According to PBE+SOC, a two-dimensional crystal of SSeSn (strained +3% along both in-plane axes) (remark: doubtful) has an electron affinity of 5.24 eV. At the GGA-PBE level, a sheet of GaS (+0.75% uniaxial strain in its plane, at right angles to a shortest lattice vector) shows an electron affinity of 3.58 eV. At the PBE0@PBE level, a two-dimensional crystal of ordered Hf0.5Zr0.5S2 (in-plane uniaxial ε = +3%, ⊥ shortest lattice translation) shows an electron affinity of 4.43 eV. According to GGA-PBE, a two-dimensional crystal of BiSbSe3 (strained +1% along both in-plane axes) has an electron affinity of 5.18 eV. According to PBE+rVV10L, a sheet of Bi2Te2Se (+1.5% biaxial strain in its plane) has an electron affinity of 4.81 eV. At the GGA-PBEsol level, a sheet of PbCl2 shows an electron affinity of 4.29 eV. According to SCAN, a two-dimensional crystal of Ba3O4Sn (same cell size and shape as Sr3SnO4) (remark: doubtful) has an electron affinity of 2.53 eV. According to GGA-PBE, a sheet of InTe (on the lattice of InSe) has an electron affinity of 3.74 eV.